1. Ba2Mg3As2Te2 [P2/m, no. 10]: r2SCAN+rVV10 cell volume per atom 31.9 Å³/atom
2. LiTaO2F2 [I-4m2, no. 119]: r2SCAN+rVV10 bulk elastic modulus 87 GPa
3. Rb3Gd2O5 [P2/m]: r2SCAN meta-GGA calculated smallest direct gap 1.84 eV
4. Sr3CuRu2O9 [C2/c, no. 15]: HSE06 hybrid DFT calculated bandgap energy 2.18 eV
5. cubic SZO: r2SCAN meta-GGA calculated bandgap energy 3.90 eV
6. ilmenite-type sodium manganese trichloride: r2SCAN+U fit to orders, Monte Carlo Néel point from a spin-model fit to magnetic orders 9 K; vs observed: Néel temperature = 8 K (ilmenite type, optical magnon sidebands)
7. Tl4BaSnTe4 [P2/m, no. 10]: HSE06 hybrid DFT calculated smallest direct gap 1.12 eV
8. TiFeSi [Ima2]: DFT (PBE) E_form -0.74 eV/atom
9. MnCrF6 [C2/c, no. 15]: r2SCAN+U (remark: the magnetic order is undecided) maximum on-site magnetic moment 3.30 μ_B, magnetization 0.00 T, energy of the lowest non-ferromagnetic order relative to the ferromagnetic state -4 meV per magnetic atom
10. KAlF4 [P4/mmm]: PET-OMat, harmonic (on a structure that the potential relaxed and DFT didn't) wavenumber of the lowest-lying q = 0 optical phonon computed with an ML potential (negative for an unstable mode) -89 cm-1, maximum phonon frequency at Γ from a machine-learned interatomic potential (no NAC) 699 cm-1, minimum phonon frequency over cell-doubling q-points with a machine-learned interatomic potential (negative values denote imaginary frequencies) -95 cm-1, wavenumber of the largest imaginary mode from a machine-learned force field (written as negative, 0 if absent) -95 cm-1, maximum phonon frequency (machine-learning potential) 748 cm-1
11. Ba5Mn2O9 [Imm2, no. 44]: PBE+U magnetization M 0.00 Bohr magnetons per atom
12. Ti3O4 [I4/mmm, no. 139]: DFT (PBE) magnetization M 0.00 Bohr magnetons per atom
13. Pd5PtCu2 [P4/nmm, no. 129]: r2SCAN meta-GGA calculated bandgap energy 0.00 eV
14. Li2O [Pnma]: r2SCAN meta-GGA calculated smallest direct gap 6.57 eV
15. dysprosium(III) iodide [C2/m, no. 12]: rev-vdW-DF2 crystallographic density Dx 5.36 g/cc, energy above the convex hull of competing phases -191 meV/atom
16. K2FeN2 [Ibam, no. 72]: r2SCAN meta-GGA cell volume per atom 16.9 Å³/atom
17. URh2In [I4/mmm, no. 139]: r2SCAN meta-GGA maximum on-site magnetic moment 2.00 μ_B, magnetization 0.35 T, absolute DOS spin polarization at EF 51 %, energy of the lowest non-ferromagnetic order relative to the ferromagnetic state 60 meV per magnetic atom
18. HgSiH4 [P2_1/m, no. 11]: r2SCAN+D4 E_form 0.13 eV/atom
19. Ta5IrB2 [I4/mcm, no. 140]: DFT (PBE) magnetization M 0.00 Bohr magnetons per atom
20. U2Zr2C3N [R-3m, no. 166]: r2SCAN meta-GGA (remark: the magnetic order is undecided) maximum on-site magnetic moment 1.30 μ_B, magnetization 0.06 T, absolute DOS spin polarization at EF 26 %, energy of the lowest non-ferromagnetic order relative to the ferromagnetic state -7 meV per magnetic atom
21. ZnCo(SeO3)2 [C2, no. 5]: r2SCAN meta-GGA E_form -1.04 eV/atom
22. CeFe8Ni4 [I4/mmm, no. 139]: r2SCAN meta-GGA maximum on-site magnetic moment 2.93 μ_B, magnetization 1.66 T, absolute DOS spin polarization at EF 43 %
23. CoAs2O6 [P-31m]: r2SCAN+U calculated smallest direct gap 3.25 eV
24. BaMgGeSe4 [Ama2]: r2SCAN+rVV10 E_form -1.29 eV/atom